Q: What does r²SCAN with semicore states give for an O atom (bonded to 2 In and 1 Zn at 1.93 to 2.14 Å) in amorphous In-Ga-Zn oxide (In:Ga:Zn = 2:1:3) (defect-free, quenched sample 3) (remark: such values missed their lab check; a learned potential made the glass)?
A: The ¹⁷O NMR quadrupolar coupling parameter C_Q is 4.56 MHz.

Q: What does r²SCAN give for an In atom (bonded to 5 O; to 6 O without the defect; 2.57 Å from the defect) at an O vacancy (charge 0; the missing O was bonded to 3 In and 1 Ga; nearest metals In at 1.5 Å, In at 2.4 Å, Ga at 2.5 Å, In at 2.6 Å and In at 2.8 Å) in amorphous indium-gallium oxide (3:1 In:Ga) (remark: such values missed their lab check, which had only other elements; a learned potential made the glass; it may ionize in a larger cell; includes a lasting rearrangement of the glass)?
A: The nuclear quadrupole interaction constant C_Q(¹¹⁵In) is 216 MHz and the electric-field-gradient (EFG) asymmetry η is 0.80.